Calculated properties

transition-state theory on rev-vdW-DF2//r2SCAN+rVV10 gives tetrakis(tert-butoxo)hafnium adsorbed on a full inhibitor layer of butanal (bound by butanal → C4H8O*; 0.9 per nm²) on amorphous Si3N4 surface with 4.3 NH2 nm⁻² and 4.3 NH nm⁻² (A = 1.16 nm² per cell) (remark: not checked against measurements; crowded by its periodic images; one patch of a glass that a learned potential made; the slab has a lower form; with estimated vibrations) an E_a(molecular desorption, 250 °C) in the Arrhenius rate law of 1.12 eV, a lg(k_des/s⁻¹), molecular desorption, T = 150 °C of 7.5, a lg(k_des/s⁻¹), molecular desorption, T = 250 °C of 10.1 and a lg(k_des/s⁻¹), molecular desorption, T = 350 °C of 11.8.
transition-state theory on r2SCAN+rVV10 gives MoO2Cl2 adsorbed on (0001) surface of ruthenium with all fcc hollow sites occupied by hydrogen atoms (A = 1.01 nm² per cell) (remark: not checked against measurements; another reaction may be faster) an E_a(molecular desorption, 250 °C) in the Arrhenius rate law of 0.37 eV, a log10 of the prefactor of molecular desorption in s⁻¹ at 250 °C of 16.2, a lg(k_des/s⁻¹), molecular desorption, T = 150 °C of 11.8 and a lg(k_des/s⁻¹), molecular desorption, T = 250 °C of 12.6.
transition-state theory on optB88-vdW//r2SCAN+rVV10 gives ethanethiol adsorbed on methylated amorphous SiO2 (a model of SiOCH), with 2.8 Si-CH3 and 1.4 OH per nm² (1.45 nm² cell) (remark: not checked against measurements; one patch of a glass that a learned potential made; the slab may have a lower form) an E_a(molecular desorption, 250 °C) in the Arrhenius rate law of 0.66 eV, a lg(k_des/s⁻¹), molecular desorption, T = 150 °C of 8.1, a lg(k_des/s⁻¹), molecular desorption, T = 250 °C of 9.6, a lg(k_des/s⁻¹), molecular desorption, T = 350 °C of 10.6 and a lg(k_des/s⁻¹), molecular desorption, T = 450 °C of 11.4.
transition-state theory on r2SCAN+rVV10 predicts that MoF6 adsorbed on a full inhibitor layer of acetic acid (bound by AcOH → C2H3O2* + ½ H2; 7.4 per nm²) on bare W(110) (1.48 nm² cell) (remark: not checked against measurements; each molecule is taken to wait as the bound ion; the adsorbed precursor is ionized, so this holds only at about one per cell; with estimated vibrations) has an E_a(molecular desorption, 400 °C) in the Arrhenius rate law of 1.57 eV, a log10 of the prefactor of molecular desorption in s⁻¹ at 400 °C of 15.3, a lg(k_des/s⁻¹), molecular desorption, T = 250 °C of 0.1, a lg(k_des/s⁻¹), molecular desorption, T = 400 °C of 3.5 and a lg(k_des/s⁻¹), molecular desorption, T = 550 °C of 5.7.
transition-state theory on r2SCAN+rVV10 gives bis(ethylbenzene)molybdenum adsorbed on a full inhibitor layer of acetic acid (bound by AcOH + OH* → C2H3O2* + H2O; 5.4 per nm²) on amorphous Al2O3 with 7.2 OH per nm² (1.11 nm² cell) (remark: not checked against measurements; one patch of a glass that a learned potential made; the reference layer relaxed to a lower form; the slab has a lower form; with estimated vibrations) an E_a(molecular desorption, 250 °C) in the Arrhenius rate law of 0.68 eV, a log10 of the prefactor of molecular desorption in s⁻¹ at 250 °C of 18.4, a lg(k_des/s⁻¹), molecular desorption, T = 150 °C of 10.3, a lg(k_des/s⁻¹), molecular desorption, T = 250 °C of 11.8 and a lg(k_des/s⁻¹), molecular desorption, T = 350 °C of 12.9.
transition-state theory on r2SCAN+rVV10 gives bis(tert-butylimido)bis(dimethylamido)molybdenum adsorbed on a full inhibitor layer of aniline (bound by aniline → C6H6N* + ½ H2; 2.6 per nm²), less one molecule per cell, on Mo (110), bare (A = 1.54 nm² per cell) (remark: not checked against measurements; with estimated vibrations) an E_a(molecular desorption, 250 °C) in the Arrhenius rate law of 1.03 eV, a log10 of the prefactor of molecular desorption in s⁻¹ at 250 °C of 19.7, a lg(k_des/s⁻¹), molecular desorption, T = 150 °C of 7.4, a lg(k_des/s⁻¹), molecular desorption, T = 250 °C of 9.8 and a lg(k_des/s⁻¹), molecular desorption, T = 350 °C of 11.3.
transition-state theory on r2SCAN+rVV10 gives Mo(C6H6)2 adsorbed on a full inhibitor layer of aniline (bound by aniline → C6H6N* + ½ H2; 4.5 per nm²), less one molecule per cell, on clean TiN(100) surface (A = 1.78 nm² per cell) (remark: not checked against measurements; a structure isn't fully relaxed; with estimated vibrations) an E_a(molecular desorption, 250 °C) in the Arrhenius rate law of 0.73 eV, a log10 of the prefactor of molecular desorption in s⁻¹ at 250 °C of 16.4, a lg(k_des/s⁻¹), molecular desorption, T = 150 °C of 7.7, a lg(k_des/s⁻¹), molecular desorption, T = 250 °C of 9.4 and a lg(k_des/s⁻¹), molecular desorption, T = 350 °C of 10.5.